Simulation summary

According to r²SCAN+rVV10, a neutral O interstitial in Ti2CSb [R-3m] (28-atom cell, from the pure elements) has a formation enthalpy of -2.44 eV.